Task: estimate the DFT-LDA result for C8H8O2Te2 (P-1) (+1% biaxial strain in the (001) plane).
Answer: calculated band gap 0.67 eV